DFT results

compound, space group, case, theory, remark, "ΔE_form (-1% strain, uniaxial stress ∥ [110], q = -2, EF at VBM, most stable orientation) [meV]"
diamond cubic silicon, Fd-3m, "substitutional Cu atom, ground-state configuration in each charge state", HSE06 hybrid DFT, it may have changed its form, -222